When AlGa3NP3 in R3m, #160 is calculated with PBEsol, the min. optical phonon freq. at Γ (imag. as negative) is 106.6 cm⁻¹. When CaO3Sr2 in P-3m1, #164 (+2.4% biaxial strain in the (0001) plane, other dimensions held) is calculated with rigid-ion Morse (force field), the min. optical phonon freq. at Γ (imag. as negative) is 100.9 cm⁻¹. When ZrO2 in P42/nmc (-3.6% biaxial strain in the (001) plane) is calculated with rigid-ion Morse (force field) (remark: doubtful), the min. optical phonon freq. at Γ (imag. as negative) is 505.2 cm⁻¹. We ran MACE-MPA-0 (machine-learned potential) on Pb2SnTiO6 in Imm2 and found that its min. optical phonon freq. at Γ (imag. as negative) is -42.04 cm⁻¹. When Ba2MnNiO6 in P4/mmm, #123 is calculated with MACE-MPA-0 (machine-learned potential), the min. optical phonon freq. at Γ (imag. as negative) is -146.5 cm⁻¹. We ran PET-OMat-S (machine-learned potential) on CNbSiSn in Pmm2, #25 and found that its min. optical phonon freq. at Γ (imag. as negative) is 69.78 cm⁻¹. When ReMn5Pt2 in Amm2 is calculated with MACE-MPA-0 (machine-learned potential), the min. optical phonon freq. at Γ (imag. as negative) is 69.32 cm⁻¹. We ran PET-OMAD-S (machine-learned potential) on LiVO2 in R-3m (-1% uniaxial strain along [0001]) and found that its min. optical phonon freq. at Γ (imag. as negative) is 288.8 cm⁻¹. We ran PET-OMAD-S (machine-learned potential) on osbornite (NTi) (+1.8% shear strain between [110] and [001]) and found that its min. optical phonon freq. at Γ (imag. as negative) is 532.6 cm⁻¹. We ran PET-OMat-S (machine-learned potential) on B4CoFe2Mn in Pm, #6 and found that its min. optical phonon freq. at Γ (imag. as negative) is 196.4 cm⁻¹. When CaLa2TiO6 in R-3 is calculated with PBE, the min. optical phonon freq. at Γ (imag. as negative) is 47.38 cm⁻¹, the mean electronic dielectric constant ε_∞ is 5.090, the direction-averaged n(0) is 2.256 and the optical birefringence (extraordinary minus ordinary) is -0.040. We ran PBE on wurtzite MgO in P63mc, #186 (on the lattice of ZnO) and found that its min. optical phonon freq. at Γ (imag. as negative) is 187.0 cm⁻¹. When Na2O in Pn-3m (on the lattice of Ag2O) is calculated with PET-OMat-S (machine-learned potential), the min. optical phonon freq. at Γ (imag. as negative) is -117.4 cm⁻¹. We ran PBE on ClCuGaP in R3m, #160 and found that its min. optical phonon freq. at Γ (imag. as negative) is 36.61 cm⁻¹. We ran LDA on ZrTiN2 in P-6m2 (-1.5% biaxial strain in the (0001) plane) and found that its min. optical phonon freq. at Γ (imag. as negative) is 229.9 cm⁻¹. When CsKPtF6 in F-43m is calculated with PBEsol, the min. optical phonon freq. at Γ (imag. as negative) is 31.79 cm⁻¹. We ran PBE on CTa in P-6m2, #187 (on the lattice of MoC) and found that its min. optical phonon freq. at Γ (imag. as negative) is 585.7 cm⁻¹. We ran PBEsol on grattarolaite (Fe3O7P) (-0.75% biaxial strain in the (0001) plane) (remark: not the ground state) and found that its min. optical phonon freq. at Γ (imag. as negative) is 38.86 cm⁻¹. We ran PET-MAD-S 1.6 (machine-learned potential) on AlAs2In5P4 in Cm, #8 and found that its min. optical phonon freq. at Γ (imag. as negative) is 43.87 cm⁻¹. We ran SevenNet-l3i5 (machine-learned potential) on ordered Zr0.25Hf0.75Si2 in Amm2, #38 and found that its min. optical phonon freq. at Γ (imag. as negative) is 94.01 cm⁻¹. When AlLaN3Sc in I4mm, #107 is calculated with PET-OMat-S (machine-learned potential), the min. optical phonon freq. at Γ (imag. as negative) is -218.3 cm⁻¹. We ran Stillinger-Weber (force field) on Zn6S5Te in Cm and found that its min. optical phonon freq. at Γ (imag. as negative) is 71.94 cm⁻¹. When HfMoO5 in C2/m, #12 is calculated with r2SCAN, the min. optical phonon freq. at Γ (imag. as negative) is 46.58 cm⁻¹. We ran PET-MAD-S 1.6 (machine-learned potential) on Na3Cl2I in P-3m1 (+2.4% biaxial strain in the (0001) plane, other dimensions held) and found that its min. optical phonon freq. at Γ (imag. as negative) is 61.37 cm⁻¹.